[DFT (r2SCAN)] 1T-TiTe2 [P-3m1]: spin polarization of the current (negative for minority spin) = 0.00 %, minimum plasma energy ħω_p over all directions = 2.15 eV, highest Drude plasma frequency along any direction = 3.56 eV, ρ0λ = 25.0 10⁻¹⁶ Ω m², product of bulk resistivity and mean free path along the most favourable axis = 19.7 10⁻¹⁶ Ω m², resistivity–mean free path product along the least favorable axis = 55.2 10⁻¹⁶ Ω m²